Q: What does HSE06-D3(BJ)//r²SCAN+rVV10 give for the ligand transfer F* + SiHCl(CH3)2 → Cl* + SiHF(CH3)2, which hands Cl to a top Al atom (originally bonded to 5 F) on α-AlF3(01-12) at its fivefold site (1.92 nm² cell) (remark: not checked against measurements; the ligand ends on another atom)?
A: The E_rxn, isolated reactants to isolated products is -0.05 eV and the reaction energy of the product desorption step is 0.80 eV.

Task: estimate the optB88-vdW//rev-vdW-DF2 result for the reaction Ta(N(CH3)2)3(NH)* → Ta(HN(CH3)2)(N(CH3)2)2N* on N-terminated ε-TaN(10-11) (remark: this method puts whole depositions too far uphill).
Answer: reaction energy with each species adsorbed separately 0.40 eV